First-principles data

Au substituting for Pt in CoPt3 in Pm-3m (1 in 24) was studied in r²SCAN, where its substitution energy equals 0.61 eV. Hf_Pd in B20 PdAl (1 in 16) was studied in r2SCAN+SOC (remark: doubtful), where its substitution energy equals 2.35 eV. Zr_Y in YCu2O4 in #88 (1 in 4) was studied in r²SCAN, where its substitution energy equals -0.59 eV. Within r2SCAN+SOC, Au_Sn in RuSn2 in #140 (1 in 16) (remark: doubtful: it includes the strain energy of another functional's geometry) is found to have a substitution energy of 0.77 eV. Within r²SCAN, Ru_Fe in Mg2FeTaO6 in #146 (1 in 4) (remark: not the ground state) is found to have a substitution energy of 2.31 eV. Within r²SCAN, Li_Ag in Ti3Ag in #129 (1 in 8) is found to have a substitution energy of 0.05 eV. Hf_Ti (next to 8 Ru) in Ti4MoRu3 in #123 (1 in 16) was studied in PBEsol, where its substitution energy equals 0.21 eV. Bi_Te (site 1 of 2) in ordered LiInS0.5Te1.5 in #5 (1 in 12) was studied in r²SCAN, where its substitution energy equals 1.70 eV. Within HSE06, Ge_In in Ti2Pd2InSb in #43 (1 in 4) (remark: doubtful: it includes the strain energy of another functional's geometry) is found to have a substitution energy of -0.07 eV. Si_As (site 1 of 2) in ordered AlAs0.6Sb0.4 in #8 (1 in 15) was studied in LDA (remark: doubtful: it includes the strain energy of another functional's geometry), where its substitution energy equals 1.74 eV. Within HSE06, In_Ti (site 1 of 2) in HfTi2SiC4 in #156 (1 in 8) is found to have a substitution energy of 4.34 eV. Cd_In in Hf6PdIn2 in #189 (1 in 6) was studied in HSE06, where its substitution energy equals 0.87 eV.